Simulation summary

CeIr$_{3}$B (No. 221) / r²SCAN / ΔH$_{f}$: -0.6 eV/atom
LiBi$_{4}$S$_{7}$ (No. 1) / r2SCAN+rVV10 / total magnetic moment per atom: 0.0 μB per atom